Computed values

rSCAN gives ordered PbSe1.25S0.75 [Cm, no. 8] (remark: doubtful: it includes the strain energy of another functional's geometry) an energy of mixing from PbS2 and PbSe2 in the Fd-3m structure of 1.449 meV/atom.